At the r2SCAN+U level, FeMoO3 (space group R-3) shows a shear modulus of 75 GPa and a Young's modulus E of 201 GPa.
At the HSE level, monoclinic Mg$_5$CdO$_6$ (magnesium cadmium oxide) (space group C2/m, no. 12) shows a calculated minimum vertical gap between the valence and conduction bands of 5.01 eV.
At the r2SCAN+rVV10 level, cubic Cu$_4$(SO$_4$)Se (space group P2$_1$3, no. 198) shows an atomic volume of 14.1 A^3/atom.
At the HSE level, YCu2O4 (space group C2/c) shows an atomic volume of 10.8 A^3/atom.
At the r2SCAN+rVV10 level, Sc2SiTe5 (space group P4/mmm) shows a formation energy per atom of -0.63 eV per atom.
According to r²SCAN, orthorhombic HfFeB$_2$ (hafnium iron boride) (space group Pnma, no. 62) has a shear modulus of 166 GPa and a Young's modulus E of 394 GPa.
According to r2SCAN+rVV10, rhombohedral titanium(IV) selenide (space group R3m, no. 160) has a shear modulus of 24 GPa and a Young's modulus E of 59 GPa.
At the r²SCAN level, triclinic HfWO$_5$ (hafnium tungsten oxide) (space group P$\bar{1}$, no. 2) shows a calculated bandgap energy of 3.87 eV.
At the r2SCAN+U level, orthorhombic cupric ferrite (space group Imma, no. 74) shows a calculated minimum vertical gap between the valence and conduction bands of 1.73 eV.
At the r2SCAN with spin-orbit coupling level, tetragonal NbSe$_4$ (niobium selenide) (space group P4/mcc, no. 124) shows an energy gap at the r²SCAN level with spin–orbit interaction of 0.00 eV.
According to r2SCAN+U, Na8ZnMn2O3F8 (space group Cm) has a magnetization M of 0.00 μ_B/atom.
According to r²SCAN, orthorhombic LaMn$_2$B$_6$ (lanthanum manganese boride) (space group Immm, no. 71) has a calculated bandgap energy of 0.00 eV.
According to HSE, triclinic Ag$_2$MnCl$_5$ (silver manganese chloride) (space group P1, no. 1) has a calculated bandgap energy of 1.79 eV.
At the r²SCAN level, cubic BaSc$_2$O$_4$ (barium scandium oxide) (space group Fd$\bar{3}$m, no. 227) shows a density ρ of 4.60 g/cm3, a ΔE vs. competing phases of 117 meV/atom and a cohesive energy per atom of 6.54 eV per atom.
According to r²SCAN, tetragonal WFe$_2$P (tungsten iron phosphide) (space group I$\bar{4}$2m, no. 121) has a magnetization M of 1.22 μ_B/atom.
According to r2SCAN+rVV10, Cu2MgGeSe4 (space group Pc) has an atomic volume of 22.4 A^3/atom.